Simulation summary

r2SCAN+rVV10//PBE0-D3(BJ) gives the gas-phase reaction Rh(CH2CHCH2)3 → RhH(CH2CHCH2)2 + CH2CCH2 (remark: not checked against measurements) a 298 K enthalpy of reaction of 189.7 kJ mol⁻¹.

ωB97M(2)//PBE0-D3(BJ) predicts that the gas-phase reaction Sc(NEtMe)3 + H2O → Sc(NEtMe)2(OH) + HNEtMe (remark: not checked against measurements) has a molar enthalpy of reaction, Δ_rH_m, at 298 K of -70.3 kJ mol⁻¹.